DD-RSH-CAM predicts that C on O's site in wurtzite BeO (P63mc) (remark: this charge state isn't settled) has a closest carbon–beryllium distance, charge state -2 of 1.66 Å and an off-center displacement of C (charge state -2) of 0.12 Å.